Computed values

We ran harmonic transition-state theory on RPBE//rev-vdW-DF2 on Al(CH3CH(CH2)CH3)3* + TiI4* → Al(CH3CH(CH2)CH3)3I* + TiI3* on the Al-terminated Al3Ti(110) surface and found that its common logarithm of the rate constant of the forward reaction in s⁻¹ per site, at 200 °C and unit coverages is 12.2, its common logarithm of the rate constant of the forward reaction in s⁻¹ per site, at 300 °C and unit coverages is 12.3, its common logarithm of the rate constant of the forward reaction in s⁻¹ per site, at 400 °C and unit coverages is 12.4 and its log10 of the reverse reaction rate per site in s⁻¹ at unit coverages and 300 °C is 7.4. When CCCC(CF)O_ads → CCCC(C)O_ads + F_ads on aluminum-terminated theta-phase CuAl2(001) is calculated with harmonic transition-state theory on RPBE//rev-vdW-DF2 (remark: the surface itself rearranges), the log10 k_fwd (s⁻¹) at 200 °C is 13.0, the log10 k_fwd (s⁻¹) at 300 °C is 13.1, the log10 k_fwd (s⁻¹) at 400 °C is 13.1 and the log10 of the reverse reaction rate per site in s⁻¹ at unit coverages and 300 °C is -6.7.